Computed values

bare TiN(100) surface, butylamine adsorbed, 1.16 nm² supercell by r2SCAN+rVV10 => nearest-neighbour distance from the molecule's N to surface Ti 2.30 Å, q_Bader of the adsorbed molecule -0.01 e
OH-terminated amorphous TiO2 (4.1 OH nm⁻²), (ethylcyclopentadienyl)(pyrrolyl)ruthenium adsorbed, 1.46 nm² supercell by r2SCAN+rVV10 (remark: one patch of a glass that a learned potential made) => nearest-neighbour distance from the molecule's N to surface Ti 2.22 Å, q_Bader of the adsorbed molecule 0.13 e